Computed values

r²SCAN gives La₂Pd₆AsP [Pmmn, #59] an absolute value of the nuclear quadrupole coupling constant of arsenic of 31.4 MHz, an As NQR frequency ν_NQR (highest line) of 18.0 MHz, an electric field gradient (EFG) Vzz at phosphorus nuclei of 0.74 ×10²¹ V/m² and a phosphorus electric field gradient (EFG) asymmetry parameter of 0.21.

r2SCAN+rVV10 gives Cu₂MgAlTe₄ [I-42m, #121] an absolute value of the nuclear quadrupole coupling constant of magnesium of 0.457 MHz, a Mg NQR frequency ν_NQR (highest line) of 0.137 MHz, an electric field gradient (EFG) Vzz at aluminum nuclei of -0.38 ×10²¹ V/m², an aluminum electric field gradient (EFG) asymmetry parameter of 0.00, an absolute value of the nuclear quadrupole coupling constant of aluminum of 1.35 MHz and an Al NQR frequency ν_NQR (highest line) of 0.404 MHz.

r²SCAN gives ScZr₄Ti [P-1, #2] an absolute value of the nuclear quadrupole coupling constant of titanium of 10.2 MHz and a Ti NQR frequency ν_NQR (highest line) of 1.98 MHz.

r2SCAN+U predicts that Sr2CrSbO6 [C2/m] has an absolute value of the nuclear quadrupole coupling constant of chromium of 0.636 MHz, a Cr NQR frequency ν_NQR (highest line) of 0.362 MHz, an electric field gradient (EFG) Vzz at antimony nuclei of 0.60 ×10²¹ V/m², an antimony electric field gradient (EFG) asymmetry parameter of 0.96, an absolute value of the nuclear quadrupole coupling constant of antimony of 7.85 MHz and a Sb NQR frequency ν_NQR (highest line) of 2.09 MHz.

r²SCAN predicts that Au5GaAl [Imma] has an absolute value of the nuclear quadrupole coupling constant of aluminum of 2.61 MHz and an Al NQR frequency ν_NQR (highest line) of 0.746 MHz.

r²SCAN predicts that InGa₂Sn [P4/mmm, #123] has an absolute value of the nuclear quadrupole coupling constant of gallium of 7.20 MHz, a Ga NQR frequency ν_NQR (highest line) of 3.68 MHz, an electric field gradient (EFG) Vzz at tin nuclei of -3.05 ×10²¹ V/m² and a tin electric field gradient (EFG) asymmetry parameter of 0.00.

r²SCAN gives Ca₂Ir₂Cu [Immm, #71] an absolute value of the nuclear quadrupole coupling constant of copper of 24.7 MHz and a Cu NQR frequency ν_NQR (highest line) of 12.7 MHz.

r2SCAN+U predicts that LuPu₂O₄ [Fd-3m, #227] has an absolute value of the nuclear quadrupole coupling constant of oxygen of 0.587 MHz and an O NQR frequency ν_NQR (highest line) of 0.176 MHz.

r²SCAN gives ZrNiAl₃ [Pnma, #62] an absolute value of the nuclear quadrupole coupling constant of nickel of 10.9 MHz and a Ni NQR frequency ν_NQR (highest line) of 5.51 MHz.

r²SCAN predicts that Zr₂Pt₉Ge [P4/mmm, #123] has an absolute value of the nuclear quadrupole coupling constant of germanium of 0.209 MHz and a Ge NQR frequency ν_NQR (highest line) of 0.035 MHz.

r²SCAN predicts that AuGeS [Pca21] has an absolute value of the nuclear quadrupole coupling constant of sulfur of 8.29 MHz and a S NQR frequency ν_NQR (highest line) of 4.26 MHz.

r2SCAN+rVV10 gives CoNSe [C2/m, #12] an absolute value of the nuclear quadrupole coupling constant of nitrogen of 5.63 MHz, a N NQR frequency ν_NQR (highest line) of 4.23 MHz, an electric field gradient (EFG) Vzz at selenium nuclei of -6.57 ×10²¹ V/m² and a selenium electric field gradient (EFG) asymmetry parameter of 0.34.

r2SCAN+rVV10 predicts that NO3Br [P212121] has an absolute value of the nuclear quadrupole coupling constant of bromine of 1085 MHz and a Br NQR frequency ν_NQR (highest line) of 542 MHz.

r²SCAN gives RbZn₂F₆ [P-31m, #162] an absolute value of the nuclear quadrupole coupling constant of zinc of 2.71 MHz, a Zn NQR frequency ν_NQR (highest line) of 0.813 MHz, an electric field gradient (EFG) Vzz at fluorine nuclei of 11.2 ×10²¹ V/m² and a fluorine electric field gradient (EFG) asymmetry parameter of 0.57.

r²SCAN predicts that SrCoGa2 [Cmcm] has an absolute value of the nuclear quadrupole coupling constant of cobalt of 28.1 MHz, a Co NQR frequency ν_NQR (highest line) of 6.01 MHz, an electric field gradient (EFG) Vzz at gallium nuclei of 7.22 ×10²¹ V/m², a gallium electric field gradient (EFG) asymmetry parameter of 0.27, an absolute value of the nuclear quadrupole coupling constant of gallium of 29.8 MHz and a Ga NQR frequency ν_NQR (highest line) of 15.1 MHz.

r²SCAN predicts that YSc₂GaO [P4/mmm, #123] has an absolute value of the nuclear quadrupole coupling constant of oxygen of 0.380 MHz and an O NQR frequency ν_NQR (highest line) of 0.114 MHz.